Computed values

[CCSD(T)//ωB97X-D3(BJ)] gaseous (CF3)2CO, name: hexafluoroacetone (remark: not checked against measurements): vertical first electron affinity = 0.42 eV, vertical electron detachment energy of the anion = 1.95 eV
[B2GP-PLYP-D3(BJ)//ωB97X-D3(BJ)] gaseous MoO(NH2), name: amidooxomolybdenum (remark: not checked against measurements; spin-contaminated): vertical first electron affinity = 0.72 eV, electron affinity E(optimized neutral) − E(optimized anion) = 0.82 eV, vertical electron detachment energy of the anion = 0.79 eV
[r2SCAN-D4//ωB97X-D3(BJ)] gaseous IrS3, name: iridium trisulfide (remark: not checked against measurements): vertical first electron affinity = 3.05 eV, electron affinity E(optimized neutral) − E(optimized anion) = 3.16 eV, vertical electron detachment energy of the anion = 3.21 eV
[CCSD(T)//ωB97X-D3(BJ)] gaseous CrO2HEt, name: ethylhydridodioxochromium (remark: not checked against measurements; a large triples correction): vertical first electron affinity = 0.43 eV, vertical detachment energy of the rearranged negative ion = 2.88 eV
[B2GP-PLYP-D3(BJ)//ωB97X-D3(BJ)] gaseous SiHCl, name: chlorosilylene (remark: not checked against measurements): vertical first electron affinity = 0.93 eV, vertical electron detachment energy of the anion = 1.25 eV
[ωB97M-V//ωB97X-D3(BJ)] gaseous InHI, name: hydridoiodoindium (remark: not checked against measurements; probably a little low, as the bonds to iodine come out too short): vertical first electron affinity = 1.74 eV, vertical electron detachment energy of the anion = 2.60 eV
[r2SCAN-D4//ωB97X-D3(BJ)] gaseous CHI, name: iodomethylene (remark: not checked against measurements; a ground state's spin is unsure): vertical first electron affinity = 1.67 eV, electron affinity E(optimized neutral) − E(optimized anion) = 1.94 eV
[r2SCAN-D4//ωB97X-D3(BJ)] gaseous Fe(CO)3, name: tricarbonyliron (remark: not checked against measurements; the double hybrid and the other functionals disagree): vertical first electron affinity = 1.27 eV
[B2GP-PLYP-D3(BJ)//ωB97X-D3(BJ)] gaseous BaI, name: barium monoiodide (remark: not checked against measurements; the neutral has a lower form; probably a little low, as the bonds to iodine come out too short): vertical first electron affinity = 0.94 eV
[B2GP-PLYP-D3(BJ)//ωB97X-D3(BJ)] gaseous WS, name: tungsten monosulfide (remark: not checked against measurements; a ground state's spin is unsure; spin-contaminated): vertical first electron affinity = 1.28 eV, electron affinity E(optimized neutral) − E(optimized anion) = 1.39 eV, vertical electron detachment energy of the anion = 1.55 eV
[PBE0-D3(BJ)//ωB97X-D3(BJ)] gaseous VI2, name: vanadium diiodide (remark: not checked against measurements; probably a little low, as the bonds to iodine come out too short): vertical first electron affinity = 1.95 eV, vertical electron detachment energy of the anion = 2.20 eV
[B2GP-PLYP-D3(BJ)//ωB97X-D3(BJ)] gaseous SiOF2, name: difluorooxosilicon (remark: not checked against measurements): vertical first electron affinity = 0.47 eV, electron affinity E(optimized neutral) − E(optimized anion) = 1.52 eV, vertical electron detachment energy of the anion = 2.76 eV
[ωB97M-V//ωB97X-D3(BJ)] gaseous TiF2(NH3), name: amminedifluorotitanium (remark: not checked against measurements; spin-contaminated): vertical first electron affinity = 0.18 eV, electron affinity E(optimized neutral) − E(optimized anion) = 0.26 eV, vertical electron detachment energy of the anion = 0.27 eV
[PBE0-D3(BJ)//ωB97X-D3(BJ)] gaseous Mo(CO)2(NO), name: dicarbonyl(nitrosyl)molybdenum (remark: not checked against measurements; lacks the spin-orbit correction): vertical first electron affinity = 1.35 eV
[ωB97M-V//ωB97X-D3(BJ)] gaseous CrS3, name: chromium trisulfide (remark: not checked against measurements; spin-contaminated; not a one-electron transition, so may not be a spectrum's first strong band): vertical first electron affinity = 3.50 eV, vertical electron detachment energy of the anion = 3.66 eV
[ωB97M-V//ωB97X-D3(BJ)] gaseous MoCl4(NEtMe), name: tetrachloro(ethylmethylamido)molybdenum (remark: not checked against measurements): vertical first electron affinity = 2.96 eV, electron affinity E(optimized neutral) − E(optimized anion) = 3.69 eV, vertical electron detachment energy of the anion = 3.89 eV
[CCSD(T)//ωB97X-D3(BJ)] gaseous AuBr, name: gold monobromide (remark: not checked against measurements): vertical first electron affinity = 2.04 eV, electron affinity E(optimized neutral) − E(optimized anion) = 2.15 eV, vertical electron detachment energy of the anion = 2.35 eV
[B2GP-PLYP-D3(BJ)//ωB97X-D3(BJ)] gaseous MoCp(OH), name: (cyclopentadienyl)(hydroxo)molybdenum (remark: not checked against measurements; spin-contaminated; an electronic state is unsure): vertical first electron affinity = -0.12 eV, electron affinity E(optimized neutral) − E(optimized anion) = -0.08 eV, vertical electron detachment energy of the anion = -0.09 eV
[ωB97M-V//ωB97X-D3(BJ)] gaseous In(NEtMe)2, name: bis(ethylmethylamido)indium (remark: not checked against measurements): vertical first electron affinity = 1.45 eV, electron affinity E(optimized neutral) − E(optimized anion) = 2.00 eV, vertical electron detachment energy of the anion = 2.31 eV
[B2GP-PLYP-D3(BJ)//ωB97X-D3(BJ)] gaseous MoI5, name: molybdenum pentaiodide (remark: not checked against measurements; probably a little low, as the bonds to iodine come out too short): vertical first electron affinity = 3.03 eV, vertical electron detachment energy of the anion = 3.53 eV
[B2GP-PLYP-D3(BJ)//ωB97X-D3(BJ)] gaseous PdI, name: palladium monoiodide (remark: not checked against measurements; includes a large, rough spin-orbit shift; probably a little low, as the bonds to iodine come out too short): vertical first electron affinity = 2.36 eV, vertical electron detachment energy of the anion = 2.37 eV
[ωB97M-V//ωB97X-D3(BJ)] gaseous RuF, name: ruthenium monofluoride (remark: not checked against measurements; unsure, as CCSD(T) disagrees; includes a large, rough spin-orbit shift; not a one-electron transition, so may not be a spectrum's first strong band): vertical first electron affinity = 1.07 eV, vertical electron detachment energy of the anion = 1.18 eV
[CCSD(T)//ωB97X-D3(BJ)] gaseous TiCl3(SMe), name: trichloro(methanethiolato)titanium (remark: not checked against measurements; a large triples correction): vertical first electron affinity = 2.01 eV, electron affinity E(optimized neutral) − E(optimized anion) = 2.48 eV, vertical electron detachment energy of the anion = 2.79 eV
[PBE0-D3(BJ)//ωB97X-D3(BJ)] gaseous WI5, name: tungsten pentaiodide (remark: not checked against measurements; probably a little low, as the bonds to iodine come out too short): vertical first electron affinity = 3.08 eV, vertical electron detachment energy of the anion = 3.41 eV